Calculated properties

Q: What does r²SCAN give for Si on Al's site in zinc-blende AlAs (space group F-43m) (charge +1)?
A: The silicon–arsenic distance for the 4 closest arsenic neighbors is 2.40 angstrom and the stretching force constant between silicon and each of its 4 nearest arsenic atoms is 6.2 eV/Å².